DFT results

r2SCAN+rVV10 gives Ga2GeSe [I-42d] a largest longitudinal-mode acousto-optic figure of merit of 65.20 10⁻¹⁵ s³/kg, a max. Brillouin FOM (n⁷p²/ρv) of 1511.6 10⁻⁹ m² s/kg, an orientation-averaged dn/dp of -27.63 10⁻³ per GPa and a largest stress-optical coefficient of 28.49 per TPa.